Calculated properties

Q: What does DFT-HSE06 give for a H_i-Si_Ge pair in α-quartz GeO2 (P3_121)?
A: The metastable (1+/0) CTL above the VBM is 5.15 eV and the metastable (1+/0) CTL below the CBM is 0.32 eV.

Task: estimate the DFT-HSE06 result for a Mg_Hf-Mg_Hf pair in ZrHfO4 (Pc) (chemically ordered alloy) (remark: Mg_Hf–Mg_Hf(-4) can rearrange into a lower defect; Mg_Hf–Mg_Hf(-4) may not be converged).
Answer: binding energy of the complex (EF at midgap, isolated defects minus complex) -0.56 eV and binding energy of the complex (EF at the CBM, isolated defects minus complex) -0.56 eV

Q: What does DD-RSH-CAM give for W vacancy in double perovskite Ba2MgWO6 (Fm-3m)?
A: The (4+/3+) CTL above the VBM is 0.33 eV, the (4+/3+) CTL below the CBM is 5.20 eV, the (2−/5−) CTL above the VBM is 3.55 eV, the (2−/5−) CTL below the CBM is 1.97 eV, the (5−/6−) CTL above the VBM is 3.85 eV and the (5−/6−) CTL below the CBM is 1.68 eV.

Task: estimate the r²SCAN with HSE06 band edges result for an O_F center in Pb2SO4F2 (C2/c).
Answer: (0/1−) CTL above the VBM 0.96 eV and (0/1−) CTL below the CBM 4.10 eV

Task: estimate the r²SCAN+U result for a (0001)-oriented surface of CrAlF6 (R-3) (terminated by a half layer of Cr over 3 F).
Answer: displacement of surface chromium atoms away from the middle of the slab -2.06 Å

Q: What does DFT-r2SCAN give for a (100)-oriented surface of Mg6Si2N (Fm-3m) (terminated by Mg2Si2 over Mg4N)?
A: The E_vac − EF is 4.20 eV.

Task: estimate the DFT-r2SCAN result for the (103) surface of Ba2Mn2OSe2F2 (I4/mmm) (ending in Se over F, from the bulk band edges).
Answer: EA 2.25 eV

Task: estimate the r²SCAN+rVV10 with HSE06 band edges result for interstitial S in Ba4SeS3 (Cmmm) (in the growth that favours it most).
Answer: formation energy E_f of the defect with charge +2 for a Fermi level at the top of the valence band 0.22 eV, formation energy E_f of the defect with charge +1 for a Fermi level at the top of the valence band 0.57 eV, formation energy E_f of the defect with charge 0 for a Fermi level at the top of the valence band 1.33 eV, formation energy E_f of the defect with charge -1 for a Fermi level at the top of the valence band 4.08 eV and formation energy E_f of the defect with charge -2 for a Fermi level at the top of the valence band 6.32 eV

Task: estimate the r²SCAN with HSE06 band edges result for Se vacancy in Cu2MgSiSe2S2 (Fmm2) (in the growth that favours it most).
Answer: formation energy (EF = Eg/2) 2.25 eV

Q: What does r²SCAN with HSE06 band edges give for a N_Br center in Li6NBr3 (Ibca) (on the 8e position, fractional coordinates 0, 0.25, 0.14) (remark: further charges may be stable)?
A: The (0/1−) CTL above the VBM is 1.04 eV, the (0/1−) CTL below the CBM is 2.45 eV, the (1−/2−) CTL above the VBM is 2.43 eV and the (1−/2−) CTL below the CBM is 1.06 eV.

Q: What does r²SCAN with HSE06 band edges give for a Li_Mg center in HgMg4S5 (R3m) (3a (0, 0, 0))?
A: The unpaired electron count at charge 0 is 1 and the unpaired electron count at charge -1 is 0.00.

Q: What does r²SCAN+rVV10 give for the (010) surface of Rb2S3 (Cmc21) (ending in Rb over Rb and 2 S)?
A: The surface energy is 0.37 J/m^2.

Task: estimate the DFT-HSE06 result for a Cl_O center in alpha-Ga2O3 (R-3c) (remark: further charges may be stable).
Answer: (1+/0) CTL above the VBM 4.60 eV and (1+/0) CTL below the CBM 0.02 eV

Q: What does r²SCAN with HSE06 band edges give for a Si_N center in Sr3P6O6N8 (P-3) (Wyckoff position 6g (0.03, 0.33, 0.39))?
A: The (0/1−) CTL above the VBM is 3.12 eV and the (0/1−) CTL below the CBM is 2.89 eV.

Task: estimate the DFT-r2SCAN result for a (101)-oriented surface of InNi2Zr2Sb (I-42d) (terminated by a half layer of Ni over ZrSb, from the bulk band edges).
Answer: EA 3.67 eV

Task: estimate the DFT-r2SCAN result for a (101)-oriented surface of MnCu3S4 (I-42m) (terminated by a half layer of Cu over S, Cu, S and Mn).
Answer: displacement of surface copper atoms away from the middle of the slab -1.30 Å